{"compound": "initially bare TiN(100), after adding 8.4 O per nm²", "system": "one impact of a neutral 25 eV Ar atom, normally incident, aimed 1.91 Å from O at height 0.2 Å and 0.89 Å from N at depth 2.0 Å, substrate temperature 0 K, depths relative to the highest substrate atom, negative above it", "method": "r2SCAN molecular dynamics", "remark": "one trajectory, not a mean", "E_kin of the projectile at 39.2 fs [eV]": 6.17, "E_kin of the projectile at 129 fs [eV]": 0.79, "E_kin of the projectile at 208.9 fs [eV]": 1.31, "E_kin of the projectile at 258.9 fs [eV]": 1.32, "E_kin of the projectile at 334.5 fs [eV]": 1.34}
{"compound": "alpha-Al2O3", "system": "complex formed by a Ge atom occupying an Al lattice site and the O vacancy (GeAl–VO), net spin moment: 0 μB for charge -1, 1 μB for charge -2", "method": "HISS", "remark": "the carrier changes its orbital on the way; one vibration describes it poorly; such barriers missed their lab check, and real ones can be far lower", "electron capture barrier Eb (classical, CCD, initial charge state q = -1) [eV]": 0.00, "Eb (Marcus), electron capture, q = -1 [eV]": 0.02}
{"compound": "clean wurtzite ZnO(10-10)", "system": "band of the antisymmetric Hf-O stretch of O bonded to Hf and three Zn (mixed with the Zn-O stretch of O bonded to Hf and three Zn; one mode per cell) at the reacting site after the step HfCl4 → HfCl3* + Cl*, slab model with a cell area of 1.3 nm²", "method": "DFT-PBEsol", "remark": "the product may have lower forms", "mean bond length ⟨r⟩ of the stretching bonds [angstrom]": 2.022}
{"compound": "In solute atom at the [1-10]-axis Σ11 symmetric tilt CSL boundary on the (113) plane of fcc Rh", "system": "1 solute atom per 0.84 nm²", "method": "DFT-r2SCAN", "remark": "only its sign was checked against measurements", "Δ(2γ_int) per solute atom in the Rice-Wang model, solute at its most stable site on either fracture surface (negative = embrittling) [eV]": -1.15, "W_sep(segregated) − W_sep(clean), solute at the lowest-energy site on either fracture surface [J m-2]": -0.22}
{"compound": "amorphous In-Ga-Zn oxide (In:Ga:Zn = 1:1:2)", "system": "O atom (bonded to 2 In and 2 Zn; 2.60 Å from the defect) at interstitial H (charge -1; as a hydroxyl; nearest metals Zn at 2.4 Å, Zn at 2.4 Å, Zn at 2.5 Å, Zn at 2.8 Å and In at 2.9 Å)", "method": "LAK on r2SCAN geometries", "remark": "such values missed their lab check; a learned potential made the glass; it may ionize in a larger cell; metals trap two of the electrons, and in HSE06 such forms are almost never as stable as charge +1; includes a lasting rearrangement of the glass", "oxygen-17 quadrupolar coupling C_Q [MHz]": 2.52}
{"compound": "diamond cubic Si", "system": "complex formed by a substitutional N impurity and a substitutional Sn impurity (NSi–SnSi), net spin moment: 0 μB for charge +1, 1 μB for charge 0", "method": "DFT-HSE06", "remark": "such barriers missed their lab check, and real ones can be far lower", "Eb,p (classical, CC diagram, q = 0 before capture) [eV]": 0.13}
{"compound": "Ga on Ta's site in amorphous Ta50C25N25", "system": "mean over sites", "method": "PBEsol on r2SCAN geometries", "remark": "not checked against measurements; a learned potential made the glass", "E_sub with μ_Ga and μ_Ta set to the bulk elements [eV]": 2.25}
{"compound": "Co(CH2CHCH2)(CO)3* dissociation into Co(CO)3* and CH2CHCH2* on Co(0001)", "method": "r2SCAN+rVV10//rev-vdW-DF2", "remark": "the same calculation in rev-vdW-DF2 missed its lab check; a ligand is bound by another atom than usual; its magnetic state may differ from rev-vdW-DF2's; it probably has a faster way to split", "forward activation barrier from the adsorbed reactant [eV]": 0.14}